DFT results

## Cd4SSe2Te (P3m1), (0001) in-plane biaxial strain of -1.5%
r2SCAN meta-GGA results
volume: 29.0 Å³ per atom

## AlB3P4 (P-6m2)
PBE+D3(BJ) results
volume: 17.5 Å³ per atom